Simulation summary

orthorhombic RuB<sub>2</sub> (110) contact on cubic CdF<sub>2</sub> (111) / r²SCAN+rVV10 with HSE06 band edges (remark: this method failed a lab check: a barrier's change between two metals on one substrate) / barrier height Φ<sub>Bn</sub> 0.662 eV / barrier height Φ<sub>Bp</sub> 4.56 eV
W<sub>2</sub>Ni<sub>3</sub>P (R-3m, No. 166) / r2SCAN / calculated band-gap energy 0.00 eV
InGaAs (In fraction 0.625)/In<sub>0.25</sub>Al<sub>0.75</sub>As<sub>0.5625</sub>Sb<sub>0.4375</sub> interface, strained to InP (001) / HSE06+SOC / E<sub>c</sub>(In<sub>0.25</sub>Al<sub>0.75</sub>As<sub>0.5625</sub>Sb<sub>0.4375</sub>) - E<sub>c</sub>(In<sub>0.625</sub>Ga<sub>0.375</sub>As) 1.04 eV / E<sub>v</sub>(In<sub>0.625</sub>Ga<sub>0.375</sub>As) - E<sub>v</sub>(In<sub>0.25</sub>Al<sub>0.75</sub>As<sub>0.5625</sub>Sb<sub>0.4375</sub>) -0.0922 eV / calculated band gap of In<sub>0.625</sub>Ga<sub>0.375</sub>As 0.536 eV / calculated band gap of In<sub>0.25</sub>Al<sub>0.75</sub>As<sub>0.5625</sub>Sb<sub>0.4375</sub> 1.49 eV
rock-salt NaI (100) grown on triclinic Ca<sub>2</sub>V<sub>2</sub>O<sub>7</sub> (101) / r²SCAN+rVV10 with HSE06 band edges / E<sub>v</sub>(NaI) - E<sub>v</sub>(Ca<sub>2</sub>V<sub>2</sub>O<sub>7</sub>) 1.70 eV / E<sub>c</sub>(NaI) - E<sub>c</sub>(Ca<sub>2</sub>V<sub>2</sub>O<sub>7</sub>) 1.65 eV